Simulation summary

Q: What does EAM (force field) give for Ta6W5Al in Immm?
A: The lowest ω_opt(Γ) (< 0 if imaginary) is 73.05 cm⁻¹.

Q: What does r2SCAN give for a (100)-oriented CaCu2GaGe surface in Imm2, No. 44 (12.0 Å thick)?
A: The surface energy γ is 1.10 J/m².

Task: estimate the PBEsol result for a Ce-on-La substitution (Ce(La)) (site 2 of 2) in SrLa2SnO6 in R3, No. 146 (1 out of 8).
Answer: net spin magnetization integrated over the cell 0.939 μB and maximum site-projected spin moment 0.849 μB

Task: estimate the HSE06 result for a neutral Ir vacancy (V(Ir)) in Ru3Ir2Cu2Al3 in P-1, No. 2 (relative to the pure elements, supercell of 30 atoms) (remark: doubtful: it includes the strain energy of another functional's geometry).
Answer: defect formation enthalpy ΔHf 1.66 eV

Task: estimate the DD-PBE0 result for neutral antisite P on the Al sublattice (P(Al)) (site 3 of 6) in Al3PAs2 in Pm, No. 6 (supercell size: 48 atoms).
Answer: calculated largest eigenvalue gap in the neighborhood of the Fermi level 0.920 eV and calculated occupied-unoccupied gap 0.756 eV

Task: estimate the MACE-MPA-0 (machine-learned potential) result for Ba7SrS8 in P-6m2.
Answer: atomic volume 32.9 Å^3/atom

Q: What does PBEsol give for a (110)-oriented Ta3Nb4Rh surface in P4/mmm, No. 123 (9.2 Å thick)?
A: The work function Φ is 4.62 eV.

Q: What does TM give for Zr2CoGe in P21/m, No. 11?
A: The average DOS within approximately ±0.2 eV of the Fermi level is 0.984 states/eV per atom.